Calculated properties

intermediate in the aqueous cleavage of the Ge-O bond of GeH2(SiH3)-OH (a cluster model of SiGe) by HF with H3O⁺, 3 further explicit waters, etchant at 1 mol/L, its parts already together, associative path; at this point: adduct | B3LYP-D4/C-PCM | interatomic distance r(Ge-O) for the bond to the departing group: 2.433 Å | new Ge–F bond length: 1.903 Å | ∠(new ligand–central atom–leaving group): 175 deg